DFT results

With PBEsol, we obtain for Ba2Cu2O2Se2Zn (space group I4/mmm) a cell volume per atom of 17.8 Å³ per atom.

Calculations on STeTi (space group P6_3mc) with r²SCAN+rVV10 yield a calculated energy gap of 0.00 eV.

Calculations on AlMg2NO2 (space group Cmc2_1) with SevenNet-l3i5 (machine-learned potential) yield a lowest Γ-point phonon frequency excluding acoustic modes (imaginary reported as negative) of 176.5 1/cm.

With r2SCAN, we obtain for InSe2Y (space group R3m) a cell volume per atom of 28.8 Å³ per atom.

Calculations on Nb3Ru (space group Immm) with HSE06 (remark: doubtful: it includes the strain energy of another functional's geometry) yield a relative energy vs. the P4/mmm polymorph of 17.14 meV/atom.

With SCAN+rVV10, we obtain for Cd5SSeTe3 (space group R3m) an effective mass of electrons of 0.08 m_e.

Calculations on Ti3Pt2PdCu2Al (space group Amm2) with HSE06 yield a cell volume per atom of 14.6 Å³ per atom.

Calculations on CoInPtSc (space group F-43m) with GAM yield a net magnetic moment μ of 0.28 μB/atom.

Calculations on BN (space group P6_3/mmc) (initially NiAs-type) with LDA yield an E_form of 0.17 eV per atom. Experimentally, BN (hexagonal, P63/mmc) has a formation enthalpy of -59.97 kcal/mol (298 K, fluorine combustion calorimetry).

Calculations on C2La5SiSnY (space group Immm) with PET-MAD-S 1.6 (machine-learned potential) yield a cell volume per atom of 26.5 Å³ per atom.

With r2SCAN, we obtain for InO3Sb (space group Pnma) an effective mass of electrons of 0.71 m_e.

With HSE06, we obtain for Cd3MgSeTe3 (space group P3m1) (-1.5% strain applied along the [11-20] axis) a cell volume per atom of 33.1 Å³ per atom.